We ran RPBE on NaBi$_{4}$O$_{6}$I [P6/mmm, No. 191] and found that its effective mass of electrons is 0.31 m₀.

We ran r2SCAN meta-GGA on a two-dimensional crystal of TaVMoO$_{8}$ and found that its effective mass of electrons is 1.19 m₀.

We ran r2SCAN meta-GGA on a two-dimensional crystal of beta-zirconium nitride chloride (1 monolayer) and found that its effective mass of electrons is 0.54 m₀.

We ran r2SCAN meta-GGA on Cd$_{2}$MgZnTe$_{4}$ [P$\bar{4}$2m, No. 111] and found that its effective mass of electrons is 0.13 m₀.

When LaSc$_{2}$GaO$_{6}$ [R3, No. 146] is calculated with r2SCAN meta-GGA (remark: doubtful), the effective mass of electrons is 3.33 m₀.

When a two-dimensional crystal of YCl$_{3}$ (yttrium chloride) [C2/m, No. 12] (1 monolayer) is calculated with DFT-LDA, the effective mass of electrons is 1.64 m₀.

We ran PBE+D3 on a two-dimensional crystal of Ga$_{2}$TeSe [P6$_{3}$mc, No. 186] (thickness of 2 layers) and found that its effective mass of electrons is 0.15 m₀.

When a two-dimensional crystal of WS$_{2}$ (tungsten disulfide) [P6$_{3}$/mmc, No. 194] (1 monolayer) is calculated with GLLB-SC, the effective mass of electrons is 0.31 m₀.